DFT-HSE06 predicts that Fe2C in I4/mcm (remark: doubtful) has a volume of 9.4 Å3/atom.